Calculations on the (100) surface of RuB2 in Pmmn (14.2 Å film) with DFT-r2SCAN yield an electronic density of states near the Fermi level (within about 0.2 eV) of 0.247 states/eV per atom.
Calculations on the (11-20) MnFe2Co surface in P3m1, No. 156 (4.9 Å film) with DFT-PBE (remark: doubtful: the cells may differ in a second way, such as a distortion that only some of them made, so their differences needn't come from the stated change) yield an electronic density of states near the Fermi level (within about 0.2 eV) of 1.973 states/eV per atom.